Computed values

PBE gives ordered Hf₀.₅Zr₀.₅C [P-6m2, #187] a formation energy of -0.8 eV per atom.
optB88-vdW predicts that an atomically thin sheet of titanium diselenide has a formation energy of -1.1 eV per atom.
LDA gives Co2NiCu [P2/m] (remark: doubtful: it includes the strain energy of another functional's geometry) a formation energy of 0.1 eV per atom.
PBEsol predicts that SrAl₄ [I4/mmm, #139] has a formation energy of -0.2 eV per atom.
PBE predicts that ordered Cd₀.₅Zn₀.₂₅Hg₀.₂₅Se₀.₅Te₀.₅ [Pc, #7] (2/2 superlattice) has a formation energy of -0.5 eV per atom.
MACE-MPA-0 (machine-learned potential) predicts that SrSe₂ [I4/mmm, #139] has a formation energy of -1.2 eV per atom.
SevenNet-0+D3(BJ) (machine-learned potential) gives KLaHf2O6 [Pmm2] a formation energy of -3.4 eV per atom.
r2SCAN+rVV10 predicts that PbSnTeSe [P4/mmm, #123] (remark: doubtful: it includes the strain energy of another functional's geometry) has a formation energy of -0.4 eV per atom.
PET-MAD-S 1.6 (machine-learned potential) predicts that LaBiTe₂F₂ [P3m1, #156] (2/2 superlattice) has a formation energy of -2.0 eV per atom.
r²SCAN gives a sheet of Ge2SbScSe5 (remark: doubtful: it includes the strain energy of another functional's geometry) a formation energy of -0.7 eV per atom.
PBE predicts that ordered CdPbS₀.₅Se₀.₅Te [Pm, #6] (1/1 superlattice) has a formation energy of -0.4 eV per atom.
PBE+D3(BJ)+SOC gives a sheet of Sb2Te3 (remark: doubtful: it includes the strain energy of another functional's geometry) a formation energy of 0.0 eV per atom.
PBE gives ordered In₀.₅Al₀.₅Sb₀.₂₅As₀.₅P₀.₂₅ [Pmm2, #25] (3/3 superlattice) a formation energy of -0.3 eV per atom.
PET-OMat-S (machine-learned potential) gives MnCrRhCo [P4/mmm, #123] (2/2 superlattice) a formation energy of 0.0 eV per atom.
PET-MAD-S 1.6+D3(BJ) (machine-learned potential) predicts that Zn₂GeSe₂S₂ [P-42m, #111] (2/2 superlattice) has a formation energy of -0.7 eV per atom.
r2SCAN+D3(BJ) predicts that ordered InAl₀.₅Ga₀.₅O₃ [R3, #146] (1/1 superlattice) (remark: doubtful: it includes the strain energy of another functional's geometry) has a formation energy of -2.3 eV per atom.